HfZrN2 [P4/mmm, no. 123], +3% biaxial strain in the (001) plane, other dimensions held
functional: PBEsol
softest optical mode frequency at q = 0 (negative if unstable): 163.0 cm^-1

Pr2MnTiO6 [Fm-3m, no. 225]
functional: PET-OMat-S (machine-learned potential)
remark: not the ground state
softest optical mode frequency at q = 0 (negative if unstable): -262.9 cm^-1

hcp Au [P63/mmc]
functional: PBEsol
softest optical mode frequency at q = 0 (negative if unstable): 40.54 cm^-1

rock-salt RbF [Fm-3m], -2% biaxial strain in the (110) plane
functional: PBE
softest optical mode frequency at q = 0 (negative if unstable): 130.9 cm^-1

NiZnSn2 [P-3m1, no. 164], -2% biaxial strain in the (0001) plane
functional: SevenNet-l3i5 (machine-learned potential)
softest optical mode frequency at q = 0 (negative if unstable): 101.9 cm^-1

antiperovskite Ca3SnO, +4.5% shear strain between [001] and [110]
functional: SevenNet-l3i5 (machine-learned potential)
softest optical mode frequency at q = 0 (negative if unstable): 95.17 cm^-1

Li2BaI4 [P-42m]
functional: PBE
softest optical mode frequency at q = 0 (negative if unstable): 23.76 cm^-1

HfPtSi [F-43m]
functional: PET-OMat-S+D3(BJ) (machine-learned potential)
softest optical mode frequency at q = 0 (negative if unstable): 186.9 cm^-1

Pd2PSb2I [P2_1, no. 4]
functional: PET-OMat-S (machine-learned potential)
softest optical mode frequency at q = 0 (negative if unstable): 44.27 cm^-1

TiSnO4 [Cmmm, no. 65], on the lattice of GeSnO4
functional: SevenNet-0+D3(BJ) (machine-learned potential)
softest optical mode frequency at q = 0 (negative if unstable): 66.50 cm^-1

Ga5AlSb6 [P31m]
functional: LDA
softest optical mode frequency at q = 0 (negative if unstable): 38.86 cm^-1

MgScSe2I [I-4m2, no. 119]
functional: PBEsol
softest optical mode frequency at q = 0 (negative if unstable): 34.32 cm^-1
mean high-frequency relative permittivity: 5.926
isotropically averaged refractive index n(λ → ∞): 2.434

SbFeO3 [P4mm]
functional: PET-OMat-S (machine-learned potential)
remark: not the ground state
softest optical mode frequency at q = 0 (negative if unstable): -126.6 cm^-1

hexagonal nickel sulphide, +2.4% biaxial strain in the (0001) plane
functional: PET-OMat-S (machine-learned potential)
softest optical mode frequency at q = 0 (negative if unstable): 74.21 cm^-1

Pt3Pd5 [Cmm2]
functional: MACE-MPA-0 (machine-learned potential)
softest optical mode frequency at q = 0 (negative if unstable): 81.89 cm^-1

fluorite-type nickel disilicide, -2% uniaxial strain along [111]
functional: PBE
softest optical mode frequency at q = 0 (negative if unstable): 294.6 cm^-1

AuAgCl2 [R3m]
functional: PBEsol
softest optical mode frequency at q = 0 (negative if unstable): -70.57 cm^-1

ScCu2InO4 [P2/m, no. 10]
functional: PBE
softest optical mode frequency at q = 0 (negative if unstable): 44.83 cm^-1
mean high-frequency relative permittivity: 5.604

TaSi3C2Ge2 [Cm, no. 8]
functional: PET-OMAD-S (machine-learned potential)
softest optical mode frequency at q = 0 (negative if unstable): 69.53 cm^-1

InSbSe2Te [R3m, no. 160]
functional: PBE+D3(BJ)
softest optical mode frequency at q = 0 (negative if unstable): 47.78 cm^-1

Zn3S2Se [I-4m2, no. 119], -1% biaxial strain in the (001) plane
functional: PBEsol
softest optical mode frequency at q = 0 (negative if unstable): 69.87 cm^-1

BeCu4O6 [R-3m]
functional: SevenNet-l3i5 (machine-learned potential)
softest optical mode frequency at q = 0 (negative if unstable): -226.5 cm^-1

FeNiSn2 [P6/mmm, no. 191]
functional: PET-OMat-S (machine-learned potential)
softest optical mode frequency at q = 0 (negative if unstable): 60.45 cm^-1

SiN2O7 [P6_3/m, no. 176]
functional: MACE-MPA-0 (machine-learned potential)
softest optical mode frequency at q = 0 (negative if unstable): -933.5 cm^-1

GaAl2P3 [P3m1, no. 156], on the lattice of GaAl2As3
functional: PBE
softest optical mode frequency at q = 0 (negative if unstable): 88.13 cm^-1

Zr3TiSiAl3 [Pm, no. 6]
functional: PET-OMat-S (machine-learned potential)
softest optical mode frequency at q = 0 (negative if unstable): 71.31 cm^-1

BiCuSeO [P4/nmm], at 2.5 GPa
functional: PET-OMat-S (machine-learned potential)
softest optical mode frequency at q = 0 (negative if unstable): 53.92 cm^-1

ReTe2 (rhenium ditelluride), sheet
functional: RPBE
softest optical mode frequency at q = 0 (negative if unstable): 117.9 cm^-1

wurtzite GaN [P63mc]
functional: PBE
softest optical mode frequency at q = 0 (negative if unstable): 136.0 cm^-1

MnFe2 [P-3m1, no. 164], -4.5% biaxial strain in the (0001) plane, other dimensions held
functional: PBE
softest optical mode frequency at q = 0 (negative if unstable): 173.3 cm^-1

hcp palladium [P6_3/mmc, no. 194]
functional: PBE
softest optical mode frequency at q = 0 (negative if unstable): 64.12 cm^-1

HfMoO5 [I4mm]
functional: CHGNet 0.3.0 (machine-learned potential)
softest optical mode frequency at q = 0 (negative if unstable): -144.0 cm^-1